Formula  Symmetry  Case  Functional  Remark  Result
Ba2NbN3  C2/c  -  PBEsol+DMFT  -  largest paramagnetic-state d-shell local moment at long times 0.058 Bohr magnetons; max. instantaneous d moment 1.582 Bohr magnetons
HfWSi  Pnma  Mo_W defect, Mo doping level: 25%  WC  -  electronic DOS in a window of about ±0.4 eV centered on the Fermi energy 0.418 states/eV per atom
Sr5Ge3  I4/mcm  -  TM  doubtful: the average over energy may be far from the value at the Fermi level itself, and can even change the other way  electronic DOS in a window of about ±0.4 eV centered on the Fermi energy 0.594 states/eV per atom
Li2CrO2F  P-3m1  Hg_Li defect, 1/8 substitution  LDA+U  not the ground state  net spin magnetic moment per cell 12.96 Bohr magnetons; maximum atom-resolved spin moment 2.980 Bohr magnetons
Ru2CoAl3  P4/nmm  -  DFT-LDA  -  electronic DOS in a window of about ±0.4 eV centered on the Fermi energy 0.680 states/eV per atom
Ta3V7Ge6  P-62m  C_Ge defect (next to 2 Ge, 2 Ta and 7 V), 1/12 substitution  GGA-PBEsol  -  ΔE_sub 1.76 eV
TaNb6Co6  R-3m  -  MS-PBEl  doubtful: it includes the strain energy of another functional's geometry  enthalpy of formation -0.20 eV/atom
MnIrCl6  C2  2D form, 1L  rev-vdW-DF2  -  magnetic moment 0.50 μB per atom